| Compound | Symmetry | System | Method | Remark | Result |
|---|---|---|---|---|---|
| bixbyite In2O3 | Ia-3 | As on O's site, net spin 0 μB at charge +5 and 1 μB at charge +4, in a metastable form at charge +5 | HISS | it has rearranged away from the named sites; one charge is never the lowest (negative U); an unsure charge correction; from an extrapolated curve; such values missed their lab check | Franck–Condon energy EFC in final charge state +4, from the ground-state geometry of initial charge state +5 2.81 eV |
| alpha-Al₂O₃ | - | carbon at the oxygen position (CO), net spin 1 μB at charge +5 and 0 μB at charge +4, in a metastable form at charge +4 | DD-r2SCAN | it has rearranged away from the named sites; one charge is never the lowest (negative U); the same atoms are lower as another defect; an unsure charge correction; such values missed their lab check | Franck–Condon energy EFC in final charge state +5, from the ground-state geometry of initial charge state +4 2.26 eV; Huang–Rhys factor for lattice relaxation after the charge-state change +4 → +5, evaluated in charge state +5 42; effective phonon energy ħΩ in charge state +5, along the +5/+4 configuration coordinate 49 meV; Franck–Condon energy EFC in final charge state +4, from the ground-state geometry of initial charge state +5 2.58 eV; Huang–Rhys factor for lattice relaxation after the charge-state change +5 → +4, evaluated in charge state +4 39; effective phonon energy ħΩ in charge state +4, along the +5/+4 configuration coordinate 62 meV |